DFT results

Task: estimate the r2SCAN meta-GGA result for YCu2Se3 [C2/m].
Answer: lightness (L*) 54, colour parameter a* -2, b* -9 and chroma in the CIE L*a*b* colour space 9

Q: What does r2SCAN+rVV10 give for monoclinic Ca4Te2SeS [P2/m]?
A: The Te 5s orbital occupancy per atom is 1.8, the centre of gravity of the occupied Te 5s states with respect to the top of the valence band is -10.12 eV, the Te 5p orbital occupancy per atom is 5.4, the centre of gravity of the occupied Te 5p states with respect to the top of the valence band is -1.65 eV, the Se 4p orbital occupancy per atom is 5.4 and the centre of gravity of the occupied Se 4p states with respect to the top of the valence band is -2.35 eV.

Task: estimate the HSE06 hybrid DFT result for rhombohedral aluminum neptunium oxide (AlNpO3) [R-3c].
Answer: calculated minimum direct band gap 2.87 eV

Q: What does HSE06 hybrid DFT give for AgCu2HS2O10 [C2/m]?
A: The calculated band gap is 1.45 eV.

Q: What does r2SCAN with spin–orbit coupling give for tetragonal calcium cadmium fluoride (CaCd4F10) [I4/mmm]?
A: The energy separation of the spin-split valence bands is 0.00 meV, the VB spin-splitting coefficient α is 0.00 eV Å, the SOC-induced conduction-band spin splitting is 0.00 meV and the coefficient α of the linear-in-k spin splitting in the conduction band is 0.00 eV Å.

Task: estimate the r2SCAN meta-GGA result for orthorhombic Ba-Zn-Ga compound Ba2ZnGa5 [Cmcm].
Answer: unscreened Drude plasma energy 2.37 eV, lowest bare plasma energy over all polarisations 1.60 eV, lowest bulk plasmon energy 11.02 eV, solar-weighted absorptance of an optically thick sample 46 %, VLT (10 nm film) 21 % and width of the hyperbolic region 0.00 eV

Q: What does r2SCAN meta-GGA give for Sc4RuCu3 [P4/mmm]?
A: The ⟨V_Bader⟩(Sc) is 11.2 Å³, the ⟨V_Bader⟩(Ru) is 24.0 Å³ and the ⟨V_Bader⟩(Cu) is 21.9 Å³.

Task: estimate the r2SCAN meta-GGA result for FePdPtZn [I-4m2].
Answer: μ_0M_s 0.80 T and spin polarisation at the Fermi level -39 %

Q: What does r2SCAN meta-GGA give for rhombohedral Fe-Ga compound Fe6Ga [R-3m] (remark: metallic, and in good metals electrons carry most of the heat)?
A: The PBEsol Wiedemann-Franz electronic thermal conductivity κ_el at 300 K is 26 W/m·K, the B/G is 2.40, the longitudinal sound velocity v_L is 5.75 km/s, the transverse acoustic velocity is 2.98 km/s, the Debye velocity is 3.33 km/s, the Debye temperature θ_D is 434 K and the theoretical minimum κ_L is 1.2 W/m·K.

Task: estimate the r2SCAN+rVV10 result for trigonal barium calcium selenide (BaCa2Se3) [P-3m1].
Answer: bulk modulus 48 GPa

Task: estimate the r2SCAN meta-GGA result for rhombohedral Mg-Ag-Ga compound Mg3Ag4Ga [R-3m].
Answer: unscreened Drude plasma energy 7.60 eV, lowest bare plasma energy over all polarisations 7.26 eV, lowest bulk plasmon energy 8.99 eV, LSPR quality factor −ε′/ε″ (λ = 633 nm) 0.34, solar-weighted absorptance of an optically thick sample 25 % and VLT (10 nm film) 18 %

Task: estimate the r2SCAN meta-GGA result for orthorhombic rubidium peroxide (Rb2O2) [Cmce].
Answer: ⟨V_Bader⟩(Rb) 26.2 Å³ and ⟨V_Bader⟩(O) 16.5 Å³

Q: What does r2SCAN meta-GGA give for orthorhombic niobium germanide (NbGe) [P2_12_12_1]?
A: The ε″ (interband, 3 eV) is 16 and the ε″ (interband, 5 eV) is 14.

Q: What does HSE06 hybrid DFT give for monoclinic sodium technetium bromide (Na3TcBr7) [Cm]?
A: The calculated minimum direct band gap is 2.30 eV.

Q: What does r2SCAN meta-GGA give for hexagonal Ba-Sr-Pt compound BaSrPt2 [P-6m2]?
A: The mean ε2 over 800–2500 nm (interband only, no Drude term) is 20.

Q: What does r2SCAN meta-GGA give for rhombohedral La-Co-Ru-Au compound La6CoRu2Au [R3]?
A: The La 5d orbital occupancy per atom is 2.1, the normalized first moment of the occupied La 5d projected density of states about E_F is -1.73 eV, the La 4f orbital occupancy per atom is 0.2, the normalized first moment of the occupied La 4f projected density of states about E_F is -1.49 eV, the Co 3d orbital occupancy per atom is 8.0 and the normalized first moment of the occupied Co 3d projected density of states about E_F is -1.49 eV.

Q: What does r2SCAN meta-GGA give for monoclinic strontium calcium cobalt nitride (SrCaCoN2) [C2/m]?
A: The Co–N nearest-neighbor distance is 1.80 Å, the Ca–N nearest-neighbor distance is 2.36 Å and the Sr–N nearest-neighbor distance is 2.55 Å.

Task: estimate the r2SCAN meta-GGA result for cubic radium lanthanum platinum oxide (Ra2LaPtO6) [Fm-3m].
Answer: μ_0M_s 0.072 T and spin polarisation at the Fermi level -100 %

Q: What does r2SCAN+rVV10 give for monoclinic cesium copper tungsten sulfide (CsCuWS4) [P2_1/m]?
A: The Cs 5p orbital occupancy per atom is 6.0, the centre of gravity of the occupied Cs 5p states with respect to the top of the valence band is -8.01 eV, the Cu 3d orbital occupancy per atom is 9.6, the centre of gravity of the occupied Cu 3d states with respect to the top of the valence band is -2.28 eV, the W 5d orbital occupancy per atom is 4.7 and the S 3p orbital occupancy per atom is 4.6.

Task: estimate the r2SCAN meta-GGA result for orthorhombic ZrAsSe [Immm].
Answer: ⟨V_Bader⟩(Zr) 13.5 Å³, ⟨V_Bader⟩(As) 23.5 Å³ and ⟨V_Bader⟩(Se) 24.9 Å³

Q: What does r2SCAN+rVV10 give for monoclinic Ba2AlGeP [P2_1/m]?
A: The pressure derivative of the band gap is 7.4 meV/GPa, the calculated band gap volume deformation potential is -0.24 eV, the calculated derivative of the smallest direct gap with respect to ln V is 1.63 eV and the hydrostatic bulk modulus is 31.7 GPa.

Q: What does HSE06 hybrid DFT give for triclinic Yb(IO3)3·2H2O [P-1]?
A: The calculated band gap is 4.42 eV.

Task: estimate the r2SCAN meta-GGA result for tetragonal Ta-Fe-Al compound TaFe2Al5 [I4/mmm].
Answer: ε″ (interband, 0.5 eV) 44, ε″ (interband, 0.75 eV) 41, ε″ (interband, 1 eV) 33, ε″ (interband, 1.25 eV) 35, ε″ (interband, 1.5 eV) 31 and ε″ (interband, 2 eV) 23

Task: estimate the r2SCAN+rVV10 result for tetragonal copper manganese tin telluride (Cu2MnSnTe4) [I-42m].
Answer: valence-band hole effective mass within the ab plane 0.75 m_e and m*_h,∥c 0.54 m_e

Task: estimate the r2SCAN meta-GGA result for V5W4Fe [P4/mmm].
Answer: width of the hyperbolic region 0.00 eV and mean ε2 over 800–2500 nm (interband only, no Drude term) 47

Task: estimate the r2SCAN+U+rVV10 result for KSrFeCl5 [C2/c].
Answer: energy above the hull (EAH) 95 meV atom⁻¹ and density 2.44 g/cm^3

Task: estimate the r2SCAN shifted to the HSE06 gap result for rhombohedral sodium scandium zirconium selenide (Na3Sc3ZrSe8) [R-3m].
Answer: calculated onset energy in excess of the band gap E_g 0.17 eV, photon energy hν at the 10 per micron onset of direct absorption 2.68 eV, optical absorption coefficient for vertical transitions at a wavelength of 589 nm 1.6 per μm and η_max of an ideal 0.5 μm thick solar cell (direct transitions only) 20.8 %

Task: estimate the r2SCAN meta-GGA result for tetragonal Ni-Pt-Cu compound NiPtCu [P4/nmm].
Answer: ε″ (interband, 0.5 eV) 109, ε″ (interband, 0.75 eV) 70, ε″ (interband, 1 eV) 48, ε″ (interband, 1.25 eV) 33, ε″ (interband, 1.5 eV) 27 and ε″ (interband, 2 eV) 18

Q: What does r2SCAN meta-GGA give for monoclinic Ti-Ir-Zn compound Ti6Ir5Zn [C2/m]?
A: The ε″ (interband, 3 eV) is 23 and the ε″ (interband, 5 eV) is 14.

Q: What does r2SCAN+rVV10 give for Ca2ScGaTe5 [Cmc21]?
A: The Sc 3d orbital occupancy per atom is 1.7, the centre of gravity of the occupied Sc 3d states with respect to the top of the valence band is -2.13 eV, the Ga 4s orbital occupancy per atom is 1.1, the centre of gravity of the occupied Ga 4s states with respect to the top of the valence band is -7.29 eV, the Ga 4p orbital occupancy per atom is 2.0 and the Te 5s orbital occupancy per atom is 1.8.

Task: estimate the r2SCAN meta-GGA result for cubic Sr-Sc-Mg compound SrScMg4 [F-43m].
Answer: ε″ (interband, 0.5 eV) 94, ε″ (interband, 0.75 eV) 77, ε″ (interband, 1 eV) 33, ε″ (interband, 1.25 eV) 13, ε″ (interband, 1.5 eV) 6.9 and ε″ (interband, 2 eV) 8.6

Q: What does r2SCAN meta-GGA give for Sc2Ag3Ga2 [Cmmm]?
A: The absorption cross section per particle volume (C_abs/V) for a small sphere immersed in water, 400 to 700 nm is 17 μm²/μm³ and the absorption cross section per particle volume (C_abs/V) for a small sphere immersed in water, 700 to 1350 nm is 5.8 μm²/μm³.